DFT results

DD-RSH-CAM gives wolframite-type InVO4 (P2/c) (+1.5% biaxial strain in the (001) plane) a calculated band gap of 4.0 eV.

PBEsol predicts that Sc₂HfN₃ (Immm, no. 71) (remark: without LO-TO splitting) has an ω_max(Γ) of 573 cm⁻¹.